{"compound": "NiIn₂", "space_group": "I4/mcm, tetragonal", "method": "HSE", "remark": "doubtful", "density of states within about 0.2 eV of the Fermi level [states/eV per atom]": 0.339}
{"compound": "Y₃AsTe₂", "space_group": "P3̄m1, trigonal", "system": "(0001) plane strained biaxially by +0.75%", "method": "r²SCAN+SOC", "density of states within about 0.2 eV of the Fermi level [states/eV per atom]": 0.444, "energy relative to the unstrained cell [meV/atom]": 1.013, "mean in-plane stress, positive in tension [GPa]": 0.746}